DFT results

[BEEF-vdW] Ag2HgSnSeS3 in Cm: V/N = 27.1 Å³/atom
[HSE] O4 Pt1 Sr1 Zn1 in P2/m: electron band mass = 1.05 m0
[PBEsol+DMFT] RuAu3 in P-6m2: calculated Eg = 0.00 eV
[MACE-MPA-0 (machine-learned potential)] Cd5SSe4 in I4/mmm (remark: without LO-TO splitting): highest phonon wavenumber at q = 0 (without LO–TO splitting) = 210 1/cm
[GGA-PBEsol] Hf1 Ir1 Ni1 Rh1 in Pmmm: polycrystalline Poisson's ratio ν (Hill average) = 0.287, longitudinal acoustic velocity (polycrystalline average) = 5.148 km s⁻¹, transverse elastic wave velocity in the polycrystal = 2.812 km s⁻¹, θD^el = 385.5 K
[r²SCAN] Se2 Ti1 in Pbca: ρ_calc = 5.599 g/cm^3, average distance from each atom to its closest neighbor = 2.505 Å, cell parameter a = 6.191 Å, b-axis lattice constant = 12.28 Å, lattice parameter c = 6.425 Å, average distance from the Ti site to its 7 nearest neighbors = 2.644 Å; vs experimental value: Se2 Ti1 (hexagonal, P-3m1): density = 5.26 g/cm³
[WC] C2 Si1 Ti1 in P-4m2: electron band mass = 0.51 m0
[r²SCAN] Rh2 Ru1 Ti3 in P4/mmm: near-Fermi-level density of states (DOS, window half-width ≈ 0.2 eV) = 0.935 states/eV per atom
[HSE] O6 Sn1 Ti1 Zn2 in R3: V/N = 10.7 Å³/atom
[HSE] Al1 B2 Ga1 O7 Sr1 in R3, biaxially strained by -3% in the (0001) plane: V/N = 13.8 Å³/atom
[BEEF-vdW] Ag1 Ba1 Ge1 Mg2 in I4mm (remark: doubtful: it includes the strain energy of another functional's geometry): E_f = -0.37 eV atom⁻¹
[r²SCAN] Cu3 Sn4 in C2/m, lattice parameters set to Au3Sn4 values: lowest optical phonon frequency at Γ (imaginary shown as negative) = 38.24 1/cm